DFT results

rev-vdW-DF2//r²SCAN+rVV10 run on atomic O adsorbed on α-cristobalite SiO2(101) with 4.9 Si-H per nm², surface coverage 0.61 /nm² (remark: not checked against measurements; at best metastable, as a reacted form is lower in r2SCAN+rVV10; a bond of the surface opens) finished: adsorbate binding energy E_b (more negative = stronger binding) = -1.66 eV, adsorption energy per half O2 molecule consumed, free O2 as reference = 1.42 eV
rev-vdW-DF2//r²SCAN+rVV10 run on EtOH adsorbed on bare monoclinic HfO2(-111), 0.76 intact molecules per nm² finished: adsorbate binding energy E_b (more negative = stronger binding) = -1.42 eV
ωB97M-V//r²SCAN+rVV10 run on hexafluorobutadiene adsorbed on hydroxylated anatase TiO2(001), with 4.7 terminal OH per nm², 0.78 intact molecules per nm² (remark: not checked against measurements; the real surface's reconstruction is left out) finished: adsorbate binding energy E_b (more negative = stronger binding) = -0.58 eV
ωB97M-V//r²SCAN+rVV10 run on SiH3(NiPr2) adsorbed on β-Si3N4(0001) with 6.0 OH and 6.0 NH per nm², coverage 0.67 per nm², intact (remark: not checked against measurements; the surface is metastable, as it has a lower form) finished: adsorbate binding energy E_b (more negative = stronger binding) = -0.81 eV
RPA@PBEsol//r²SCAN+rVV10 run on AlMe2Cl adsorbed on Si(111), with one CH3 on each top Si atom, 0.87 intact molecules per nm² (remark: not checked against measurements; counts from the monomer, though the vapour can be largely dimers) finished: adsorbate binding energy E_b (more negative = stronger binding) = -0.32 eV
r²SCAN+rVV10 run on (3-aminopropyl)triethoxysilane adsorbed on hydroxylated α-Al2O3(0001), with 15.3 bridging OH per nm², 0.73 intact molecules per nm² (remark: not checked against measurements) finished: adsorbate binding energy E_b (more negative = stronger binding) = -1.42 eV